Simulation summary

Q: What does DFT-r2SCAN give for DyPtGa [Pnma]?
A: The resistivity at room temperature with current parallel to a is 28 μΩ cm, the ρb(300 K) is 32 μΩ cm and the resistivity parallel to c at room temperature is 52 μΩ cm.

Task: estimate the HSE06 + SOC result for electrons in Y3Si6N11 [P4bm].
Answer: Seebeck coefficient at 900 K and a carrier concentration of 1e+18 cm⁻³ -754 μV/K, Seebeck coefficient at 900 K and a carrier concentration of 1e+19 cm⁻³ -556 μV/K, Seebeck coefficient at 900 K and a carrier concentration of 1e+20 cm⁻³ -357 μV/K and Seebeck coefficient at 900 K and a carrier concentration of 1e+21 cm⁻³ -157 μV/K

Q: What does r²SCAN + SOC give for p-type conduction in SnCuTm [No. 194] (remark: The undoped crystal's own electrons and holes change the coefficient by 10 μV/K or more up to 10²¹ per cm³ at 300 K, up to 10²¹ at 600 K and up to 10²¹ at 900 K, and the second set's often at heavier doping and lower temperature too. Those values, of which some even have their sign reversed, hang on the overlap, and on giving electrons and holes the same relaxation time. r2SCAN can close a real gap. In the DFT code and without spin-orbit coupling, HSE06 gives these bands no gap)?
A: The Seebeck coefficient at 600 K and a carrier concentration of 1e+18 cm⁻³ is -4 μV/K, the Seebeck coefficient at 600 K and a carrier concentration of 1e+19 cm⁻³ is -4 μV/K, the Seebeck coefficient at 600 K and a carrier concentration of 1e+20 cm⁻³ is -4 μV/K and the Seebeck coefficient at 600 K and a carrier concentration of 1e+21 cm⁻³ is -3 μV/K.

Task: estimate the DFT-r2SCAN result for Co2Ge [No. 62].
Answer: √⟨u_a²⟩ of Co at 298 K 0.075 angstrom, RMS atomic displacement (Co, b axis, 298 K) 0.072 angstrom, Co c-axis RMS displacement at 298 K 0.071 angstrom, √⟨u_a²⟩ of Ge at 298 K 0.080 angstrom, RMS atomic displacement (Ge, b axis, 298 K) 0.064 angstrom and Ge c-axis RMS displacement at 298 K 0.072 angstrom